* hydroxylated ZrO<sub>2</sub>(-111) in the monoclinic phase, with 4.5 bridging OH/nm², reaction C4H9S* → C4H8 + S* + H* at a full inhibitor layer of butanethiol (bound by BuSH + OH* → C4H9S* + H2O; 3.0 per nm²), surface cell area 1.33 nm²: ωB97M-V//r2SCAN+rVV10 (remark: r2SCAN+rVV10 missed its lab check on layers' densities and losses) activation energy barrier 2.53 eV, ΔE<sub>rxn</sub> to the adsorbed products 1.65 eV, ΔE<sub>rxn</sub> to the separated products 2.36 eV, energy of desorption of the volatile product 0.71 eV
* surface-fluorinated monoclinic HfO<sub>2</sub>(-111) (F coverage: 18.3 atoms/nm²), ligand transfer F* + TiCl4 → Cl* + TiFCl3, which hands Cl to a top Hf atom (originally bonded to 5 F and 3 O), 1.31 nm² supercell: ωB97M-V//r2SCAN+rVV10 (remark: r2SCAN+rVV10 missed its lab check on barriers; a higher saddle may lie on the way; the saddle may be that of another motion; the starting site has a lower form; the surface is metastable, as it has a lower form) energy barrier from the adsorbed state 0.41 eV, saddle-point energy relative to the separated reactants -0.41 eV, reverse barrier from the adsorbed products 0.08 eV
* 2×1-reconstructed clean Si(001), reaction AsH3(g) → AsH2* + H* (dissociative adsorption) at neighbouring atoms of two dimers in one row (bare Si and bare Si), 2.36 nm² supercell: RPBE//r2SCAN+rVV10 (remark: r2SCAN+rVV10 missed its lab check on barriers; a state with two lone dangling bonds may have a lower, spin-polarized form) energy barrier measured from the adsorbed state 0.27 eV, ΔE<sub>TS</sub> with reactants at infinite separation as reference -0.16 eV, activation energy for the back reaction 1.41 eV
* a-SiO<sub>2</sub> with 4.1 F/nm², ligand transfer F* + AlCl(CH3)2 → Cl* + AlF(CH3)2, which hands Cl to a top Si atom (originally bonded to 3 O and 1 F), 1.45 nm² supercell: rev-vdW-DF2//r2SCAN+rVV10 (remark: r2SCAN+rVV10 missed its lab check on barriers; a higher saddle may lie on the way; one patch of a glass that a learned potential made) energy barrier from the adsorbed state 0.96 eV, saddle-point energy relative to the separated reactants 0.31 eV, E<sub>a</sub>,overall (largest rise from any state to a later one, incl. desorption) 0.96 eV
* OH/NH-covered β-Si<sub>3</sub>N<sub>4</sub>(0001), with 6.0 OH nm⁻² and 6.0 NH nm⁻², reaction O-H* + Ru(dmbd)(CO)3 → O-Ru(CO)3(dmbd·H)* (Ru(dmbd)(CO)3 = tricarbonyl(2,3-dimethylbutadiene)ruthenium), surface cell area 1.50 nm²: HSE06-D3(BJ)//r2SCAN+rVV10 (remark: r2SCAN+rVV10 missed its lab check on barriers; the saddle may be that of another motion; the slab has a lower form) reaction barrier from the adsorbed state 1.26 eV, ΔE‡ relative to the separated reactants 0.58 eV
* clean tungsten (110) surface, reaction Ru(dmbd)(CO)3 → Ru(dmbd)(CO)2* + CO* (dissociative adsorption; dmbd = 2,3-dimethylbutadiene), 1.13 nm² supercell: RPBE//r2SCAN+rVV10 (remark: r2SCAN+rVV10 missed its lab check on barriers) energy barrier measured from the adsorbed state 0.49 eV, ΔE<sub>TS</sub> with reactants at infinite separation as reference -1.74 eV, activation energy for the back reaction 0.27 eV
* (100)-(2×1) Si<sub>0.5</sub>Ge<sub>0.5</sub> with one H on each dimer atom, etch step (*Ge)Ge(OH)3 + H2O(g) → *GeH + Ge(OH)4(g) (H2O breaking the last Ge-Ge back bond; once the site has reacted with 2 H2O), 1.22 nm² supercell: rev-vdW-DF2//r2SCAN+rVV10 (remark: r2SCAN+rVV10 missed its lab check on barriers; one random arrangement of the alloy) energy barrier from the adsorbed state 1.60 eV, saddle-point energy relative to the separated reactants 1.16 eV, reverse barrier from the adsorbed products 1.28 eV
* Ru(0001) (clean surface), reaction TaCl5 → TaCl4* + Cl*, surface cell area 1.01 nm²: r2SCAN+rVV10 (remark: this method missed its lab check on barriers) reaction barrier from the adsorbed state 0.14 eV, ΔE‡ relative to the separated reactants -3.95 eV
* a-Al<sub>2</sub>O<sub>3</sub> with an OH site density of 7.2 sites/nm², reaction C4H11O3Si* + H* → C4H10 + H2O3Si* at a full inhibitor layer of butyltrihydroxysilane (bound by Si(nBu)(OH)3 + OH* → SiC4H11O3* + H2O; 3.6 per nm²), surface cell area 1.11 nm²: r2SCAN+rVV10 (remark: this method missed its lab check on layers' densities and losses; a higher saddle may lie on the way; one patch of a glass that a learned potential made; the slab has a lower form) activation energy barrier 1.98 eV
* HfF<sub>4</sub> (100) surface, ligand transfer F* + AlCl(CH3)2 → Cl* + AlF(CH3)2, which hands Cl to a top Hf atom (originally bonded to 6 F), 1.52 nm² supercell: RPBE//r2SCAN+rVV10 (remark: r2SCAN+rVV10 missed its lab check on barriers; a higher saddle may lie on the way; a lower path may exist) energy barrier from the adsorbed state 0.16 eV, saddle-point energy relative to the separated reactants -0.14 eV, reverse barrier from the adsorbed products 0.17 eV, E<sub>a</sub>,overall (largest rise from any state to a later one, incl. desorption) 0.46 eV
* Cl-covered Si(001)-2×1, reaction C (second layer) + Si (top layer) → C (top layer) + Si (second layer) (direct exchange between the top two layers; the two bonded atoms swap places directly, with no adatom or vacancy to help), 2.36 nm² cell: rev-vdW-DF2//r2SCAN+rVV10 (remark: not checked against measurements) reaction barrier 2.98 eV, E<sub>a</sub>,rev (from an intermediate) 1.79 eV
* clean (110) facet of rutile-structured TiO<sub>2</sub>, ligand transfer O* + Hacac → O-H* + acac*, which hands acac to a top Ti atom (originally bonded to 5 O), 1.15 nm² supercell: RPBE//r2SCAN+rVV10 (remark: not checked against measurements; sensitive to the slab's thickness) energy barrier from the adsorbed state 0.36 eV, saddle-point energy relative to the separated reactants 0.52 eV, energy barrier for the back reaction 0.77 eV, effective barrier, defined as the largest rise from any state to a later state 0.52 eV
* clean In-adatom InN(0001)-(2×2) surface, reaction SiH4(g) → SiH3* + H* (dissociative adsorption; SiH3 goes to the In adatom and H to the In rest atom) at an adatom and the nearest rest atom (bare In and bare In), 1.30 nm² supercell: rev-vdW-DF2//r2SCAN+rVV10 (remark: r2SCAN+rVV10 missed its lab check on barriers; other bonds change too) energy barrier measured from the adsorbed state 0.27 eV, activation energy for the back reaction 0.50 eV, energetic span of the reaction path (largest rise from any state to a later one) 0.27 eV
* bare Ge(100), with buckled dimers (p(2×2)), reaction SiMe3(NMe2) → SiMe3* + NMe2* (dissociative adsorption), 1.28 nm² supercell: r2SCAN+rVV10 (remark: this method missed its lab check on barriers) energy barrier measured from the adsorbed state 1.30 eV, ΔE<sub>TS</sub> with reactants at infinite separation as reference -0.15 eV, activation energy for the back reaction 1.30 eV, energetic span of the reaction path (largest rise from any state to a later one) 1.30 eV
* Co(0001) bearing 4.8 terrace I per nm², etch step *CoI + *I → CoI2(g) (the Co is an adatom, and takes I from the terrace), 0.84 nm² supercell: rev-vdW-DF2//r2SCAN+rVV10 (remark: not checked against measurements; another form of the site takes a further ligand with no barrier; other bonds change too) E<sub>a</sub> from the initial state of the path 0.03 eV, reverse barrier from the adsorbed products 0.02 eV
* silicon (amorphous, hydrogenated, 10 at.% H, cell formula H<sub>12</sub>Si<sub>108</sub>), reaction Si-H + H2O → Si-OH + H2 of one molecule with one Si-H bond, at one 1.49 Å bond picked as typical, with the attacked Si bonded to H at 1.49, H at 1.49, Si at 2.34 and Si at 2.36 Å, and the leaving H to 1 Si: rev-vdW-DF2 on r2SCAN+rVV10 geometries (remark: barely checked against measurements; a learned potential made the glass; probably about 0.2 eV too low, to judge by coupled cluster on molecules) E<sub>a</sub> (from the molecule's lowest state next to the bond) 0.95 eV